Simulation summary

1. Mg7Mn2V3O12 [P-1]: r2SCAN+U V/N 9.8 Å³ per atom
2. Cs5KAsI3 [P4/nmm]: r2SCAN+rVV10 V/N 43.8 Å³ per atom
3. MgInSi [Cmcm]: DFT (r2SCAN) V/N 22.3 Å³ per atom
4. Pt3Zn5Sn2 [R-3m]: DFT (r2SCAN) V/N 17.6 Å³ per atom
5. Fe2Ga2Te5 [C2]: r2SCAN+rVV10 V/N 29.5 Å³ per atom
6. SrAl3B [Pmmm]: DFT (r2SCAN) V/N 19.6 Å³ per atom
7. YCu2Si [Cmcm]: DFT (r2SCAN) V/N 16.9 Å³ per atom
8. LaMnNiSi2 [P4/nmm]: DFT (r2SCAN) V/N 17.4 Å³ per atom